DFT results

We ran DFT-PBEsol on the (110) full-Heusler MnRh2Sn surface (slab thickness = 4.4 Å) and found that its work function is 4.65 eV.

We ran PET-OMat-S (machine-learned potential) on a neutral S vacancy in a sheet of WSSe (36-atom cell, from the pure elements) and found that its defect formation energy is 3.27 eV.

When the (11-20) ordered AlP0.5As0.5 surface (space group R3m, No. 160) (slab thickness = 17.8 Å) is calculated with DFT (LDA), the calculated smallest direct gap is 1.370 eV.

When the (111) Cu3Au-type MnPt3 surface (slab thickness = 15.6 Å) is calculated with DFT-PBEsol, the net moment is 1.08 μB per atom.

We ran DFT-PBE on an ultrathin sheet of Rh2 S7 Ta2 Te1 and found that its energy of formation is -0.79 eV per atom.

When the neutral point defect In_{Sc} in In1 Pt1 Sc1 (space group P31m, No. 157) (27-atom supercell) is calculated with DFT-PBEsol, the density of states within about 0.4 eV of the Fermi level is 0.524 states/eV per atom.

We ran DFT (LDA) on Sn substituting for Al in wurtzite AlN (space group P63mc) (1 in 18) and found that its net spin moment of the cell is 0.926 μB and its largest spin moment on one atom is 0.440 μB.

When PrCoMnSi2 (space group I-4m2) is calculated with PET-OMat-S (machine-learned potential) (remark: without LO-TO splitting), the top optical phonon is 406 cm⁻¹.

When the neutral point defect v_{Ge} in Al1 As1 Ge1 Se1 (space group P4/mmm, No. 123) (32 atoms per supercell, pure elements as reference) is calculated with PET-OMAD-S (machine-learned potential), the defect formation energy is 0.11 eV.

When the neutral point defect v_{P} (next to 3 Al and 1 In) in Al4 As2 In1 P3 (space group Cm, No. 8) (30-atom supercell) is calculated with PBE0, the calculated widest gap near the Fermi level is 0.337 eV, the calculated gap between filled and empty levels is 0.000 eV, the net spin moment of the cell is 1 μB and the largest spin moment on one atom is 0.088 μB.

We ran LAK on Nb1 O4 Ru1 (space group Cmmm, No. 65) and found that its density of states within about 0.4 eV of the Fermi level is 0.536 states/eV per atom.

When cubic Cs2ZrI6 is calculated with HSE06@PBE, the calculated band gap is 2.91 eV.